First-principles data

According to r²SCAN on HSE06 geometries, the Mg_{Al}-H_{i} complex in corundum (Al2O3) (charge +1, spin 1/2, about C1 symmetry, nucleus: O with 4 Al at 1.87 to 2.03 Å, 2.46 Å from the atom with the most spin) (remark: this charge is never the stable one) has a ¹⁷O quadrupolar coupling constant CQ of -0.97 MHz and a N↑ − N↓ in the atom's Voronoi cell of 0.149 electrons. According to r²SCAN on HSE06 geometries, Si_{i} in alpha-quartz SiO2 [P3_221] (charge +1, spin 1/2, about C1 symmetry, nucleus: O with 2 Si at 1.61 to 1.63 Å, part of the defect, 5.36 Å from the atom with the most spin) (remark: the state is in doubt) has a ¹⁷O quadrupolar coupling constant CQ of -4.55 MHz and a N↑ − N↓ in the atom's Voronoi cell of 0.000 electrons. According to r²SCAN on HSE06 geometries, a vacancy of Hf in monoclinic HfO2 [P21/c] (charge -3, spin 1/2, about C1 symmetry, nucleus: O with 2 Hf at 2.05 to 2.09 Å and 1 O at 2.20 Å, with the most spin) (remark: this charge is never the stable one) has a ¹⁷O quadrupolar coupling constant CQ of -12.1 MHz and a N↑ − N↓ in the atom's Voronoi cell of 0.745 electrons.